With rVV10, we obtain for C<sub>7</sub>H<sub>4</sub>F<sub>2</sub>Se (P2<sub>1</sub>/m, monoclinic) (at 0.5 GPa) a volume of 12.8 Å³/atom.

With MACE-MPA-0 (machine-learned potential), we obtain for InAlP2 (P-4m2) (+1% uniaxial strain along [001]) a volume of 23.6 Å³/atom.

Calculations on Hf3NbN4 (C2/c) with PBEsol yield a volume of 11.1 Å³/atom.

With SCAN+rVV10, we obtain for Hf<sub>2</sub>PdNiSi<sub>4</sub> (Pm, monoclinic) a volume of 15.2 Å³/atom.